Calculated properties

r2SCAN+D3(BJ) predicts that selenium-site arsenic (AsSe) in WSeTe (P6_3mc) (substitution level 1/8) has a substitution energy of 1.39 eV.
PET-OMat-S+D3(BJ) (machine-learned potential) gives tellurium-site bismuth (BiTe) (site 1 of 4) in WMo3Se4Te4 (P3m1) (substitution level 1/12) a substitution energy of 1.08 eV.
PBE gives cadmium-site mercury (HgCd) in Li2CdPb (Fm-3m) (substitution level 1/8) a substitution energy of -0.18 eV.
r²SCAN gives B substituting for C (site 1 of 2) in HfTa2C3 (Immm) (under -1.5% of biaxial strain in the (001) plane ({110} on the underlying cubic axes), 1 in 15) a substitution energy of 0.55 eV.
PBEsol gives phosphorus-site tin (SnP) in Li2GaPTe (P4/mmm) (substitution level 1/5) (remark: doubtful) a substitution energy of 1.20 eV.
SevenNet-0 (machine-learned potential) gives P substituting for C (next to 2 Nb and 4 Ta) in TaNbC2 (Pmm2) (1 in 16) a substitution energy of 0.25 eV.
r²SCAN gives aluminum-site indium (InAl) in gamma titanium aluminide (substitution level 1/16) a substitution energy of 0.49 eV.
r²SCAN gives phosphorus-site germanium (GeP) (next to 4 Nb and 2 Ta) in TaNbP2 (Imm2) (substitution level 1/18) a substitution energy of 1.85 eV.
PET-OMat-S (machine-learned potential) predicts that manganese-site iron (FeMn) in manganese(II) sulfide (R-3m) (substitution level 1/14) has a substitution energy of 0.72 eV.
PET-MAD-S 1.6 (machine-learned potential) predicts that lanthanum-site hafnium (HfLa) (5-fold site) in La2Bi (I4/mmm) (substitution level 1/20) has a substitution energy of 2.49 eV.
PBE+D3(BJ) predicts that tellurium-site antimony (SbTe) in Hf3SSe4Te (P3m1) (substitution level 1/4) has a substitution energy of 1.24 eV.
LDA gives B substituting for C in rock-salt HfC (Fm-3m) (1 in 16) (remark: doubtful: it includes the strain energy of another functional's geometry) a substitution energy of 1.27 eV.
MACE-MPA-0 (machine-learned potential) predicts that tungsten-site antimony (SbW) in TaWSSe3 (P3m1) (substitution level 1/4) (remark: doubtful: it includes the strain energy of another functional's geometry) has a substitution energy of 3.29 eV.
PET-OMAD-S (machine-learned potential) predicts that tellurium-site arsenic (AsTe) in 2H-tungsten ditelluride (P6_3/mmc) (substitution level 1/16) (remark: doubtful: it includes the strain energy of another functional's geometry) has a substitution energy of 0.33 eV.
SevenNet-0 (machine-learned potential) predicts that vanadium-site titanium (Ti_V) (5-fold site) in AlVC2 (P3m1) (+2% biaxial strain in the (0001) plane (indexed on the ordered cell), 1 in 8) has a substitution energy of -0.76 eV.
PBE predicts that carbon-site oxygen (OC) in Hf2CH (R-3m) (substitution level 1/7) (remark: doubtful: it includes the strain energy of another functional's geometry) has a substitution energy of -2.51 eV.